Simulation summary

At the DFT-r2SCAN level, a two-dimensional crystal of ordered MoS1.5Se0.5 shows a conduction-band effective mass of 0.44 mₑ.

At the DFT (LDA) level, a sheet of PbC2O4 (P-1) (1 layer) shows a formation enthalpy of -1.26 eV atom⁻¹.

At the PBE+D3(BJ) level, bismuth bromide (BiBr3) (C2/m) shows a cell length a of 7.154 Å, a lattice parameter b of 12.39 Å, a unit cell dimension c of 6.846 Å, a density ρ of 5.233 g/cm^3, an average nearest-neighbor distance ⟨d_NN⟩ of 2.885 Å and a β angle of the conventional unit cell of 110.1 deg. Experimentally, BiBr3 (P21/c) has a density of 5720 kg/m³, or 5.72 g/cm³ (298 K).

At the DFT-PBE level, BaLiB3S6 (Cc) shows an average bond length from Ba to its 10 closest atoms of 3.376 Å.

According to DFT-HSE06, the (11-20) surface of CdHgSTe (R3m) (8.7 Å film) has a theoretical E_g^dir of 1.704 eV.

At the DFT-PBEsol level, ε-nickel nitride shows a cell length a of 4.549 Å and a unit cell dimension c of 4.242 Å. Experiment gives it a = 4.622, c = 4.306 Å.

According to DFT-PBE, A15 AlMo3 (Pm-3n) has a cell length a of 4.968 Å. Experimentally, AlMo3 (Pm-3n) has a = 4.95 Å (A15).

At the PBE+D3(BJ) level, Pb on the Sb site (next to 2 Se and 4 Te) in BiSb3Se3Te3 (P1) (substituted fraction x = 1/9) (remark: doubtful) shows a substitution energy of -0.29 eV.

At the PBE+D3(BJ) level, a neutral Se vacancy defect (site 1 of 5) in Al6Se5S (Cm) (relative to the pure elements, supercell of 36 atoms) shows a defect formation enthalpy ΔH_f of 3.12 eV.

According to DFT-HSE06, silicon (Si) (C2/m) has a theoretical bandgap energy of 0.87 eV. Experimentally, Si (phase not stated) has a band gap of 1.12 eV (near room temperature).

According to HSE06@PBE, the (110) surface plane of orthorhombic tridymite (silica) (C2221) (film 4.4 angstroms in thickness) has an E_vac − E_CBM of 2.41 eV. When SiO2 (amorphous) is measured, the electron affinity is 0.9 eV (300 K, approximate).

According to HSE06@PBE, the (11-20) surface of Zn2SeTe (P3m1) (6.2 Å film) has a theoretical bandgap energy of 2.95 eV. In the lab, bulk ZnSe0.5Te0.5 (alloy, F-43m) shows a band gap of 2.3 eV.

According to PBE+D3(BJ), Bi2Sb4Te9 (C2/m) has a cell length a of 22.41 Å, a lattice parameter b of 4.309 Å, a unit cell dimension c of 11.18 Å, a density ρ of 7.058 g/cm^3, an average nearest-neighbor distance ⟨d_NN⟩ of 3.038 Å and a β angle of the conventional unit cell of 116.4 deg.

According to PBE+D3(BJ), the (11-20) AlB2P2As surface (P3m1) (film 8.7 angstroms in thickness) (remark: doubtful: it includes the strain energy of another functional's geometry) has a specific surface energy of 1.18 J/m2.

At the PET-MAD-S 1.6 (machine-learned potential) level, Ge on the Si site in pentatitanium trisilicide (Ti5Si3) (P63/mcm) (substituted fraction x = 1/12) shows a substitution energy of 0.14 eV.

According to LDA+U, N on the O site (6-fold site) in lanthanum cuprate (La2CuO4) (Cmce) (with 12.5% nitrogen) has a density of electronic states g(E) within roughly 0.4 eV on either side of the Fermi level of 0.252 states/eV per atom.